tetragonal CsMg₄AsP₂ (No. 123)
functional: r2SCAN+rVV10 shifted to the HSE06 gap
calculated offset of the absorption onset above the band gap: 0.79 eV
photon energy at which the direct absorption coefficient reaches 10 μm⁻¹: 3.33 eV
absorption coefficient at 589 nm from direct transitions: 0.00 per μm
ideal solar cell efficiency η (thickness L = 0.5 μm, direct absorption): 9.4 %

orthorhombic ScCuSi (No. 62)
functional: r2SCAN
C11: 215 GPa
C12: 62.8 GPa
C13: 57.8 GPa
C22: 202 GPa
C23: 121 GPa
C33: 193 GPa

tetragonal TiFe₂Pd₉ (No. 123)
functional: r2SCAN
site-resolved magnetic moment (Fe): 3.62 Bohr magnetons

monoclinic VCrGa (No. 12)
functional: r2SCAN
mean atomic volume: 13.4 Å³ per atom